DFT results

Formula & Case & Functional & Remark & Etch product desorption energy [eV] \\
\hline
(11-20)-oriented α-AlF3 & reaction Al(C2H5)2* + F* → Al vacancy + AlF(C2H5)2(g) at a top Al atom (originally bonded to 5 F), 1.39 nm² surface cell & RPBE//r²SCAN+rVV10 & not checked against measurements; a state may be metastable & 0.49 \\
HfF4(100) & reaction Hf(CH3CN)2* + 4 F* → Hf vacancy + HfF4(CH3CN)2(g) at a top Hf atom (originally bonded to 6 F), 1.52 nm² cell & HSE06-D3(BJ)//r²SCAN+rVV10 & not checked against measurements; a state may be metastable & 4.52 \\
PbF2 (β polymorph), (111) surface & reaction Pb(C2H5)* + F* → Pb vacancy + PbF(C2H5)(g) at a top Pb atom (originally bonded to 7 F), 1.35 nm² surface cell & r²SCAN+rVV10 & not checked against measurements; may include a rearrangement of the surface; the vacancy's form may be peculiar to r2SCAN+rVV10 & 2.24 \\
fluorinated monoclinic ZrO2(-111), with 18.0 F per nm² & reaction Zr(THF)2* + 4 F* → Zr vacancy + ZrF4(THF)2(g) at a top Zr atom (originally bonded to 6 F; already out on the surface, 6.4 Å from its lattice site), in a rebuilt form of the surface, 1.33 nm² cell & HSE06-D3(BJ)//r²SCAN+rVV10 & not checked against measurements; the last uptake includes an O atom's return to its site; the surface has many rebuilt forms, and lower ones may exist; the surface is metastable, as it has a lower form & 3.86 \\